crystal  space group  theory  volume per atom [A^3/atom]
NbAl31Bi16Sb16  C2  r2SCAN+rVV10  30.6
AgZnGaSe3  I-42d  HSE06  24.4